Simulation summary

According to DD-PBE0 on HSE06 geometries, the P-P pair (P_Si–P_Si) in α-quartz SiO2 (charge +1, spin 1/2, about C1 symmetry, nucleus: O with 2 P at 1.50 to 1.93 Å, 1.93 Å from the atom with the most spin) (remark: this charge is never the stable one) has an isotropic hyperfine interaction with the oxygen-17 nucleus of -216 MHz, an axial component of the ¹⁷O hyperfine tensor, (A∥ − A_iso)/2 of -24.6 MHz, a ¹⁷O nuclear quadrupole coupling e²Qq/h of -6.80 MHz and a Voronoi spin population of the atom of 0.167 electrons.